InRu in Pm-3m by DFT (PBEsol) -> density 11.06 g/cm³, mean distance to the nearest neighbour 2.761 Å, lattice constant a 3.188 Å, mean distance from the Ru site to its 8 nearest neighbours 2.761 Å